crystal	system	theory	remark	lower limit of log10 of the uptake rate on F-covered TiN over that on SiO2 (550 °C)	upper limit of log10 of the uptake rate on F-covered TiN over that on SiO2 (550 °C)
TiN(111), with a full layer of F in the places of the next N versus amorphous SiO2 with 4.1 OH per nm²	initial uptake of MoOCl4 with no inhibitor, precursor pressure of 10 Pa	transition-state theory on rev-vdW-DF2//r²SCAN+rVV10 (no better than guessing on published processes)	this method missed its lab check on sticking probabilities; first steps on ideal surfaces, not a film's selectivity; one patch of a glass that a learned potential made; the limits are for a further step that takes 1 s or no time; the slab has a lower form; this approach missed its lab check on selectivity	-3.8	-1.8